{"compound": "rutile SnO2", "space_group": "P42/mnm", "system": "Sb on Sn's site next to a vacancy of Sn, charge -2, spin 1/2, about C1 symmetry, nucleus: Sn with 6 O at 2.04 to 2.09 Å, 3.98 Å from the atom with the most spin", "method": "HSE06 hybrid DFT", "remark": "not fully relaxed; the isotropic part lacks core polarization", "Fermi contact term of the ¹¹⁹Sn hyperfine interaction [MHz]": 20.5, "A_dip(¹¹⁹Sn) (A∥ = A_iso + 2A_dip) [MHz]": -0.33}